When RbB3S5 (space group P1) (with the lattice vectors of KB3S5) is calculated with HSE06 hybrid DFT, the calculated band gap is 3.57 eV.
We ran HSE06+D3(BJ) on gold trichloride (space group P2_1/c) (biaxial ε∥ = +2.25%, (001) plane) and found that its calculated band gap is 2.38 eV.
When TiRhCu4 (space group F-43m) is calculated with r2SCAN meta-GGA, the calculated band gap is 0.00 eV.
When Cr2ZrTi2CO4 (space group Imm2) is calculated with MS-PBEl (remark: doubtful), the calculated band gap is 0.00 eV.